{"compound": "monoclinic Ir5Fe", "space_group": "Pm, No. 6", "system": "4 GPa", "method": "PBEsol", "average volume per atom [Å³ per atom]": 13.5}
{"compound": "monoclinic Y2Cr2C3", "space_group": "C2/m, No. 12", "method": "PET-OMat-S (machine-learned potential)", "average volume per atom [Å³ per atom]": 13.4}
{"compound": "tetragonal Tl2AsBi", "space_group": "I-42d, No. 122", "system": "(110) plane strained biaxially by +2.4%", "method": "PET-OMat-S (machine-learned potential)", "average volume per atom [Å³ per atom]": 38.5}
{"compound": "SrCa5Pt3Li3", "space_group": "Cm", "system": "at 0.5 GPa", "method": "CHGNet 0.3.0 (machine-learned potential)", "average volume per atom [Å³ per atom]": 27.7}
{"compound": "Co4PdNi", "space_group": "Amm2", "method": "PBEsol", "average volume per atom [Å³ per atom]": 11.2}
{"compound": "Mo2As3", "space_group": "C2/m", "system": "-0.8% biaxial strain in the (001) plane", "method": "r²SCAN", "average volume per atom [Å³ per atom]": 17.2}
{"compound": "rhombohedral Ti6PdSn", "space_group": "R-3, No. 148", "method": "PBEsol", "average volume per atom [Å³ per atom]": 16.4}
{"compound": "triclinic C2H18HgN2O12S2", "space_group": "P-1, No. 2", "system": "1 GPa", "method": "r²SCAN+D3(BJ)", "average volume per atom [Å³ per atom]": 8.7}
{"compound": "trigonal InZnVF6", "space_group": "P312, No. 149", "system": "ferromagnetic (10-10) sheets with alternating magnetization", "method": "PBEsol", "average volume per atom [Å³ per atom]": 15.9}
{"compound": "rhombohedral AuTePSe", "space_group": "R3m, No. 160", "method": "SCAN+rVV10", "average volume per atom [Å³ per atom]": 25.7}
{"compound": "TiNbMo5", "space_group": "Fmm2", "system": "+1% uniaxial strain along [010]", "method": "PBEsol", "average volume per atom [Å³ per atom]": 15.7}
{"compound": "monoclinic HfZr5N5", "space_group": "C2/m, No. 12", "method": "r²SCAN", "average volume per atom [Å³ per atom]": 13.1}